{"formula": "Sb4Se3S3", "sg": "Cm", "xc": "PBE+D3(BJ)", "enthalpy of mixing ΔH_mix from the R-3m end members Sb2S3 and Sb2Se3 [meV/atom]": 5.507}